Relaxed structures from a DFT study of the Ga vacancy at the threading edge (a-type) dislocation in GaN (P63mc)

They can include metastable forms and reference structures, such as a clean host or a free molecule. Learned potentials proposed many of the starting structures, and made any amorphous part.

The defect in the dipole's cell (Ga339N340, charge -1), relaxed in r2SCAN:
679
Lattice="27.1075 0 -0.0001 1.6682 27.6389 -0.0003 0 0 10.3674" pbc="T T T"
Ga 26.236 0.369 -0.001
Ga 2.539 0.542 -0.001
Ga 12.724 0.466 -0.001
Ga 5.943 0.682 0
Ga 9.319 0.654 0
Ga 7.636 3.449 -0.001
Ga 14.936 8.545 -0.001
Ga 19.713 16.699 -0.001
Ga 22.595 16.695 -0.001
Ga 16.79 17.021 -0.001
Ga 25.522 17.012 -0.001
Ga 1.428 17.227 -0.001
Ga 13.782 17.232 0
Ga 4.501 17.371 0
Ga 7.612 17.421 0
Ga 10.718 17.373 0.001
Ga 12.387 20.088 0
Ga 6.016 20.157 -0.001
Ga 9.208 20.163 0
Ga 9.285 25.603 -0.001
N 18.024 8.416 1.947
N 21.158 8.37 1.946
N 24.296 8.423 1.946
N 14.93 8.557 1.947
N 27.4 8.573 1.945
N 3.314 8.8 1.937
N 11.913 8.773 1.94
N 6.131 9.196 1.889
N 9.094 9.172 1.893
N 19.624 11.162 1.937
N 22.692 11.163 1.936
N 16.588 11.304 1.939
N 25.733 11.308 1.938
N 1.619 11.541 1.938
N 13.599 11.529 1.94
N 4.556 11.832 1.924
N 10.667 11.815 1.926
N 7.616 11.941 1.921
N 21.157 13.9 1.924
N 18.151 14.034 1.927
N 24.165 14.031 1.927
N 15.183 14.291 1.939
N 27.136 14.291 1.938
N 3.011 14.527 1.936
N 12.206 14.521 1.937
N 6.067 14.659 1.934
N 9.159 14.657 1.935
N 19.689 16.722 1.902
N 22.621 16.716 1.902
N 16.779 17.044 1.936
N 25.534 17.033 1.934
N 1.431 17.244 1.939
N 13.779 17.251 1.94
N 4.501 17.38 1.941
N 7.612 17.427 1.942
N 10.719 17.384 1.942
N 18.635 19.747 1.918
N 23.671 19.735 1.917
N 26.787 19.929 1.937
N 15.523 19.95 1.939
N 2.836 20.072 1.945
N 12.378 20.09 1.946
N 6.018 20.153 1.948
N 9.205 20.16 1.948
N 16.132 0.236 1.967
N 19.483 0.152 1.965
N 22.832 0.185 1.965
N 26.235 0.335 1.963
N 12.726 0.437 1.967
N 2.538 0.509 1.965
N 9.319 0.633 1.971
N 5.943 0.66 1.971
N 17.842 2.904 1.962
N 21.153 2.876 1.961
N 24.483 2.936 1.961
N 14.503 3.02 1.964
N 0.752 3.077 1.962
N 11.099 3.225 1.969
N 4.17 3.266 1.968
N 7.637 3.438 1.982
N 19.528 5.613 1.956
N 22.787 5.621 1.956
N 16.265 5.687 1.959
N 26.068 5.709 1.958
N 12.965 5.841 1.964
N 2.286 5.875 1.962
N 5.701 6.148 1.974
N 9.563 6.115 1.976
N 21.144 22.195 1.984
N 17.576 22.517 1.962
N 24.72 22.487 1.96
N 14.202 22.727 1.957
N 28.107 22.681 1.954
N 4.322 22.817 1.955
N 10.898 22.847 1.957
N 7.615 22.877 1.956
N 22.838 25.049 1.971
N 19.453 25.071 1.972
N 26.277 25.236 1.963
N 16.02 25.297 1.965
N 2.572 25.413 1.96
N 12.63 25.492 1.964
N 5.944 25.55 1.962
N 9.284 25.583 1.964
Ga 20.006 18.56 2.527
Ga 22.301 18.55 2.528
Ga 19.491 2.002 2.59
Ga 22.825 2.033 2.59
Ga 16.154 2.087 2.591
Ga 26.198 2.171 2.592
Ga 2.496 2.349 2.594
Ga 12.765 2.282 2.594
Ga 5.928 2.521 2.598
Ga 9.338 2.494 2.598
Ga 17.88 4.747 2.591
Ga 21.158 4.718 2.59
Ga 24.445 4.777 2.59
Ga 0.662 4.912 2.591
Ga 14.581 4.863 2.591
Ga 4.056 5.106 2.595
Ga 11.207 5.067 2.596
Ga 7.648 5.305 2.635
Ga 16.43 7.527 2.593
Ga 19.577 7.455 2.591
Ga 22.742 7.462 2.591
Ga 25.897 7.547 2.592
Ga 1.897 7.699 2.593
Ga 13.333 7.67 2.594
Ga 4.907 7.911 2.593
Ga 10.319 7.885 2.595
Ga 21.158 10.205 2.59
Ga 18.068 10.254 2.591
Ga 24.252 10.26 2.59
Ga 15.024 10.402 2.591
Ga 27.302 10.416 2.59
Ga 3.189 10.642 2.588
Ga 12.033 10.621 2.589
Ga 6.109 10.986 2.588
Ga 9.114 10.969 2.589
Ga 19.621 12.989 2.585
Ga 22.692 12.989 2.585
Ga 16.6 13.144 2.586
Ga 25.718 13.147 2.585
Ga 1.591 13.388 2.587
Ga 13.624 13.379 2.587
Ga 4.57 13.645 2.59
Ga 10.65 13.632 2.59
Ga 7.613 13.743 2.59
Ga 21.154 15.715 2.568
Ga 18.16 15.868 2.579
Ga 24.151 15.862 2.578
Ga 15.217 16.142 2.587
Ga 27.1 16.14 2.587
Ga 2.999 16.357 2.589
Ga 12.216 16.354 2.59
Ga 6.066 16.48 2.59
Ga 9.156 16.478 2.591
Ga 17.005 18.883 2.571
Ga 25.302 18.869 2.57
Ga 1.298 19.077 2.581
Ga 13.91 19.086 2.583
Ga 4.446 19.21 2.586
Ga 10.774 19.214 2.587
Ga 7.613 19.257 2.588
Ga 19.219 21.499 2.595
Ga 23.074 21.482 2.597
Ga 26.477 21.739 2.58
Ga 15.824 21.766 2.581
Ga 2.695 21.898 2.584
Ga 12.518 21.919 2.585
Ga 5.981 21.984 2.587
Ga 9.248 21.992 2.587
Ga 21.143 24.107 2.567
Ga 24.604 24.317 2.584
Ga 17.685 24.351 2.584
Ga 28.018 24.509 2.586
Ga 14.284 24.562 2.587
Ga 4.284 24.652 2.588
Ga 7.619 24.715 2.589
Ga 10.938 24.686 2.589
Ga 19.467 26.937 2.587
Ga 22.825 26.913 2.587
Ga 16.06 27.14 2.59
Ga 26.232 27.072 2.59
Ga 2.535 27.247 2.591
Ga 12.657 27.339 2.591
Ga 5.933 27.395 2.591
Ga 9.294 27.432 2.592
Ga 7.606 8.456 2.719
N 21.159 4.735 4.548
N 17.882 4.763 4.549
N 24.445 4.796 4.548
N 0.657 4.935 4.55
N 16.437 7.522 4.538
N 19.578 7.454 4.539
N 22.741 7.462 4.538
N 25.891 7.544 4.537
N 1.879 7.686 4.532
N 13.349 7.656 4.535
N 4.871 7.884 4.522
N 10.352 7.857 4.526
N 7.603 8.16 4.512
N 18.061 10.238 4.532
N 21.158 10.193 4.531
N 24.258 10.245 4.532
N 15.013 10.377 4.533
N 27.313 10.392 4.531
N 3.2 10.62 4.528
N 12.021 10.597 4.531
N 6.124 10.942 4.506
N 9.097 10.922 4.509
N 19.613 12.966 4.522
N 22.7 12.967 4.522
N 16.573 13.108 4.525
N 25.746 13.112 4.524
N 13.602 13.35 4.531
N 1.613 13.361 4.53
N 4.588 13.62 4.523
N 10.631 13.605 4.525
N 7.612 13.72 4.521
N 21.153 15.682 4.503
N 18.108 15.807 4.51
N 24.204 15.801 4.509
N 15.188 16.109 4.53
N 27.129 16.108 4.529
N 3.019 16.336 4.531
N 12.196 16.331 4.532
N 6.073 16.465 4.531
N 9.149 16.463 4.531
N 19.651 18.441 4.481
N 22.656 18.429 4.48
N 16.881 18.864 4.512
N 25.427 18.85 4.51
N 1.346 19.066 4.532
N 13.863 19.073 4.533
N 4.463 19.205 4.537
N 10.758 19.208 4.538
N 7.613 19.254 4.538
N 2.701 21.916 4.548
N 12.512 21.933 4.549
N 5.984 21.998 4.547
N 9.247 22.004 4.548
N 19.492 2.029 4.555
N 16.149 2.118 4.556
N 22.829 2.064 4.553
N 26.201 2.206 4.553
N 12.759 2.315 4.559
N 2.498 2.384 4.558
N 5.93 2.546 4.568
N 9.334 2.52 4.569
N 14.585 4.882 4.552
N 4.051 5.131 4.559
N 11.209 5.092 4.561
N 7.642 5.318 4.594
N 19.207 21.523 4.574
N 23.081 21.503 4.574
N 15.812 21.785 4.553
N 26.487 21.761 4.551
N 21.14 24.165 4.554
N 17.677 24.397 4.554
N 24.608 24.364 4.553
N 28.023 24.548 4.551
N 14.276 24.595 4.553
N 4.289 24.681 4.552
N 7.62 24.738 4.552
N 10.935 24.71 4.553
N 19.46 26.977 4.559
N 22.83 26.953 4.558
N 26.238 27.114 4.554
N 16.051 27.179 4.557
N 2.54 27.286 4.555
N 5.937 27.425 4.558
N 12.65 27.371 4.559
N 9.292 27.458 4.559
Ga 19.482 0.177 5.182
Ga 22.836 0.216 5.181
Ga 16.126 0.267 5.182
Ga 26.237 0.37 5.183
Ga 2.54 0.543 5.183
Ga 12.723 0.468 5.183
Ga 5.943 0.683 5.183
Ga 9.318 0.655 5.183
Ga 17.842 2.924 5.181
Ga 21.155 2.897 5.181
Ga 14.502 3.046 5.181
Ga 24.484 2.962 5.18
Ga 0.751 3.108 5.181
Ga 4.17 3.3 5.181
Ga 11.098 3.256 5.181
Ga 7.636 3.449 5.183
Ga 19.53 5.623 5.18
Ga 22.786 5.633 5.179
Ga 16.271 5.695 5.178
Ga 26.063 5.721 5.177
Ga 12.972 5.849 5.174
Ga 2.279 5.886 5.173
Ga 9.561 6.138 5.172
Ga 5.703 6.177 5.171
Ga 18.026 8.41 5.182
Ga 21.158 8.368 5.181
Ga 24.295 8.419 5.181
Ga 14.935 8.542 5.183
Ga 27.396 8.559 5.181
Ga 3.304 8.778 5.18
Ga 11.922 8.75 5.182
Ga 6.16 9.139 5.16
Ga 9.061 9.114 5.162
Ga 19.621 11.153 5.181
Ga 22.695 11.154 5.18
Ga 16.577 11.284 5.181
Ga 25.744 11.289 5.18
Ga 1.628 11.519 5.178
Ga 13.589 11.505 5.179
Ga 4.575 11.804 5.176
Ga 10.647 11.786 5.177
Ga 7.615 11.917 5.175
Ga 21.156 13.893 5.174
Ga 18.132 14.004 5.178
Ga 24.184 14 5.177
Ga 15.168 14.265 5.177
Ga 27.15 14.266 5.176
Ga 3.027 14.506 5.18
Ga 12.19 14.499 5.181
Ga 6.073 14.644 5.181
Ga 9.151 14.642 5.181
Ga 19.66 16.668 5.171
Ga 22.651 16.659 5.171
Ga 16.763 17.023 5.17
Ga 25.549 17.013 5.169
Ga 1.443 17.229 5.181
Ga 13.767 17.233 5.181
Ga 4.507 17.372 5.183
Ga 7.612 17.422 5.183
Ga 10.712 17.374 5.183
Ga 18.476 19.736 5.19
Ga 23.832 19.721 5.19
Ga 26.841 19.933 5.179
Ga 15.468 19.952 5.18
Ga 2.853 20.077 5.181
Ga 12.36 20.092 5.182
Ga 6.022 20.158 5.182
Ga 9.201 20.164 5.182
Ga 21.135 22.3 5.232
Ga 24.717 22.525 5.19
Ga 17.574 22.554 5.189
Ga 28.105 22.711 5.181
Ga 4.322 22.84 5.181
Ga 14.202 22.751 5.181
Ga 7.615 22.895 5.182
Ga 10.899 22.865 5.182
Ga 19.447 25.109 5.183
Ga 22.84 25.087 5.183
Ga 16.018 25.33 5.183
Ga 26.276 25.272 5.183
Ga 2.572 25.446 5.183
Ga 12.629 25.518 5.182
Ga 5.945 25.576 5.182
Ga 9.285 25.605 5.183
Ga 21.157 19.148 5.273
N 21.159 19.53 7.045
N 19.483 0.16 7.149
N 22.837 0.194 7.148
N 26.237 0.338 7.146
N 2.539 0.511 7.148
N 17.841 2.907 7.145
N 21.154 2.879 7.144
N 24.484 2.939 7.145
N 14.501 3.023 7.148
N 0.752 3.078 7.146
N 19.528 5.615 7.14
N 22.788 5.622 7.14
N 16.265 5.688 7.142
N 26.069 5.71 7.141
N 12.964 5.842 7.148
N 2.286 5.875 7.146
N 18.025 8.417 7.131
N 21.158 8.371 7.13
N 24.296 8.424 7.13
N 14.93 8.557 7.131
N 27.4 8.572 7.129
N 3.315 8.799 7.121
N 11.913 8.773 7.124
N 6.132 9.195 7.073
N 9.094 9.171 7.076
N 19.625 11.164 7.12
N 22.692 11.164 7.12
N 16.587 11.303 7.124
N 25.734 11.306 7.123
N 1.62 11.538 7.122
N 13.598 11.527 7.124
N 4.557 11.83 7.108
N 10.666 11.814 7.109
N 7.616 11.94 7.104
N 21.156 13.908 7.103
N 18.148 14.03 7.112
N 24.168 14.025 7.112
N 15.18 14.285 7.121
N 27.139 14.285 7.12
N 3.014 14.525 7.119
N 12.204 14.519 7.12
N 6.068 14.658 7.118
N 9.158 14.656 7.119
N 19.683 16.718 7.094
N 22.629 16.708 7.094
N 16.762 17.04 7.115
N 25.551 17.028 7.114
N 1.442 17.243 7.123
N 13.769 17.25 7.124
N 4.505 17.38 7.125
N 7.612 17.427 7.126
N 10.715 17.384 7.126
N 18.436 19.779 7.121
N 23.874 19.761 7.12
N 26.861 19.939 7.124
N 15.449 19.962 7.126
N 2.862 20.076 7.129
N 12.351 20.095 7.13
N 6.025 20.155 7.132
N 9.198 20.162 7.132
N 17.567 22.535 7.146
N 24.725 22.504 7.145
N 14.195 22.734 7.141
N 28.113 22.688 7.139
N 4.325 22.821 7.139
N 7.614 22.879 7.14
N 10.895 22.851 7.141
N 26.28 25.243 7.147
N 16.016 25.305 7.148
N 2.574 25.416 7.144
N 12.628 25.496 7.148
N 5.944 25.552 7.146
N 9.283 25.585 7.148
N 16.127 0.245 7.15
N 12.724 0.44 7.15
N 9.318 0.634 7.155
N 5.943 0.661 7.154
N 11.098 3.226 7.153
N 4.17 3.267 7.152
N 7.636 3.438 7.166
N 5.702 6.148 7.157
N 9.562 6.115 7.159
N 21.137 22.318 7.182
N 19.445 25.098 7.155
N 22.844 25.074 7.155
Ga 19.757 18.538 7.741
Ga 22.552 18.524 7.74
Ga 19.491 2.007 7.775
Ga 22.827 2.038 7.775
Ga 16.151 2.093 7.776
Ga 26.199 2.173 7.776
Ga 2.496 2.35 7.778
Ga 12.764 2.284 7.778
Ga 5.928 2.522 7.781
Ga 9.338 2.495 7.782
Ga 17.88 4.749 7.775
Ga 21.158 4.721 7.774
Ga 24.446 4.779 7.774
Ga 0.662 4.913 7.774
Ga 14.581 4.865 7.775
Ga 4.056 5.106 7.779
Ga 11.207 5.068 7.78
Ga 7.647 5.306 7.819
Ga 16.431 7.528 7.777
Ga 19.577 7.455 7.775
Ga 22.742 7.463 7.775
Ga 25.897 7.548 7.776
Ga 1.898 7.698 7.777
Ga 13.333 7.671 7.778
Ga 4.907 7.911 7.777
Ga 10.319 7.885 7.779
Ga 21.158 10.206 7.774
Ga 18.068 10.255 7.775
Ga 24.251 10.261 7.774
Ga 15.023 10.402 7.776
Ga 27.303 10.415 7.775
Ga 3.19 10.641 7.771
Ga 12.032 10.62 7.773
Ga 6.11 10.985 7.772
Ga 9.113 10.968 7.773
Ga 19.624 12.99 7.769
Ga 22.69 12.991 7.769
Ga 16.597 13.141 7.772
Ga 25.722 13.142 7.772
Ga 1.595 13.385 7.771
Ga 13.621 13.376 7.771
Ga 4.572 13.643 7.774
Ga 10.648 13.631 7.774
Ga 7.613 13.742 7.774
Ga 21.154 15.715 7.764
Ga 24.169 15.849 7.763
Ga 18.143 15.856 7.763
Ga 15.205 16.135 7.769
Ga 27.112 16.132 7.768
Ga 3.006 16.353 7.773
Ga 12.209 16.35 7.774
Ga 6.068 16.478 7.774
Ga 9.154 16.477 7.775
Ga 16.893 18.881 7.784
Ga 25.416 18.864 7.784
Ga 1.34 19.076 7.774
Ga 13.868 19.086 7.775
Ga 4.46 19.209 7.774
Ga 10.76 19.214 7.774
Ga 7.613 19.256 7.774
Ga 19.235 21.487 7.755
Ga 23.051 21.461 7.753
Ga 26.478 21.742 7.76
Ga 15.82 21.77 7.761
Ga 2.699 21.901 7.768
Ga 12.514 21.922 7.769
Ga 5.983 21.986 7.771
Ga 9.247 21.994 7.771
Ga 21.141 24.165 7.794
Ga 24.603 24.325 7.772
Ga 17.684 24.361 7.773
Ga 28.019 24.513 7.772
Ga 14.282 24.566 7.772
Ga 4.285 24.654 7.772
Ga 7.619 24.717 7.773
Ga 10.937 24.688 7.773
Ga 22.83 26.928 7.775
Ga 19.462 26.953 7.775
Ga 16.058 27.145 7.775
Ga 26.234 27.077 7.774
Ga 2.535 27.249 7.775
Ga 12.656 27.341 7.776
Ga 5.934 27.396 7.775
Ga 9.293 27.433 7.776
Ga 7.606 8.456 7.903
N 19.491 2.027 9.739
N 16.15 2.115 9.741
N 22.829 2.061 9.738
N 26.201 2.205 9.737
N 12.76 2.314 9.744
N 2.498 2.383 9.742
N 21.159 4.735 9.732
N 17.882 4.763 9.733
N 24.445 4.796 9.732
N 0.657 4.935 9.734
N 14.585 4.881 9.736
N 4.05 5.131 9.743
N 11.21 5.092 9.745
N 16.437 7.522 9.722
N 19.578 7.454 9.723
N 22.741 7.462 9.722
N 25.891 7.545 9.72
N 1.878 7.688 9.716
N 13.351 7.658 9.719
N 4.871 7.885 9.706
N 10.352 7.858 9.71
N 7.603 8.161 9.696
N 18.061 10.238 9.716
N 21.158 10.193 9.715
N 24.259 10.245 9.715
N 15.016 10.382 9.717
N 27.309 10.398 9.716
N 3.198 10.622 9.712
N 12.023 10.598 9.715
N 6.123 10.944 9.69
N 9.098 10.923 9.693
N 19.612 12.963 9.705
N 22.701 12.964 9.704
N 16.585 13.121 9.711
N 25.733 13.126 9.71
N 1.608 13.364 9.714
N 13.607 13.353 9.716
N 4.585 13.621 9.708
N 10.633 13.607 9.709
N 7.612 13.722 9.705
N 21.153 15.656 9.683
N 18.147 15.84 9.692
N 24.162 15.836 9.692
N 15.208 16.115 9.714
N 27.107 16.115 9.713
N 3.009 16.338 9.716
N 12.205 16.333 9.717
N 6.07 16.467 9.715
N 9.152 16.464 9.716
N 19.961 18.497 9.684
N 22.339 18.49 9.683
N 25.298 18.849 9.727
N 17.007 18.861 9.728
N 1.299 19.066 9.726
N 13.908 19.073 9.727
N 4.448 19.206 9.725
N 10.772 19.208 9.726
N 7.613 19.254 9.725
N 19.204 21.543 9.728
N 23.085 21.529 9.726
N 15.822 21.779 9.732
N 26.477 21.755 9.73
N 2.696 21.912 9.731
N 12.518 21.929 9.732
N 5.982 21.996 9.731
N 9.248 22.003 9.732
N 17.678 24.395 9.743
N 24.608 24.363 9.741
N 28.021 24.543 9.736
N 14.279 24.59 9.739
N 4.288 24.678 9.736
N 7.62 24.737 9.737
N 10.936 24.707 9.737
N 22.829 26.945 9.745
N 19.461 26.969 9.746
N 26.238 27.113 9.739
N 16.052 27.177 9.742
N 2.539 27.284 9.739
N 5.937 27.424 9.742
N 12.651 27.369 9.743
N 9.292 27.457 9.743
N 5.929 2.546 9.752
N 9.334 2.519 9.753
N 7.642 5.318 9.778
N 21.141 24.13 9.77
N 21.152 19.153 10.18
Ga 6.16 9.14 10.343
Ga 9.061 9.114 10.346
Ga 19.482 0.172 10.364
Ga 22.834 0.211 10.365
Ga 16.129 0.261 10.366
Ga 17.842 2.923 10.365
Ga 21.154 2.895 10.365
Ga 14.502 3.044 10.365
Ga 24.483 2.96 10.364
Ga 0.75 3.107 10.365
Ga 4.17 3.3 10.365
Ga 11.098 3.255 10.365
Ga 19.53 5.623 10.364
Ga 22.786 5.632 10.363
Ga 16.271 5.695 10.362
Ga 26.063 5.721 10.361
Ga 12.973 5.85 10.358
Ga 2.278 5.887 10.356
Ga 9.561 6.138 10.356
Ga 5.703 6.178 10.354
Ga 18.026 8.411 10.365
Ga 21.158 8.368 10.365
Ga 24.295 8.419 10.365
Ga 27.394 8.562 10.365
Ga 3.304 8.779 10.364
Ga 11.922 8.751 10.366
Ga 19.62 11.152 10.365
Ga 22.696 11.153 10.364
Ga 16.582 11.291 10.365
Ga 25.739 11.297 10.364
Ga 1.626 11.521 10.363
Ga 13.591 11.507 10.364
Ga 4.574 11.805 10.36
Ga 10.648 11.787 10.361
Ga 7.615 11.918 10.359
Ga 21.156 13.881 10.363
Ga 18.147 14.024 10.361
Ga 24.167 14.022 10.361
Ga 15.175 14.269 10.363
Ga 27.144 14.271 10.362
Ga 3.023 14.507 10.365
Ga 12.193 14.5 10.365
Ga 6.072 14.645 10.365
Ga 9.152 14.642 10.365
Ga 18.673 19.748 10.355
Ga 23.629 19.737 10.354
Ga 15.543 19.942 10.365
Ga 26.765 19.923 10.364
Ga 2.827 20.073 10.366
Ga 21.144 22.127 10.357
Ga 17.587 22.541 10.354
Ga 24.707 22.513 10.353
Ga 14.211 22.742 10.362
Ga 28.097 22.701 10.361
Ga 4.319 22.835 10.364
Ga 7.615 22.892 10.365
Ga 10.903 22.861 10.365
Ga 19.46 25.087 10.364
Ga 22.828 25.066 10.364
Ga 16.022 25.326 10.366
Ga 26.272 25.269 10.366
Ga 2.57 25.443 10.366
Ga 12.632 25.515 10.366
Ga 5.944 25.574 10.366
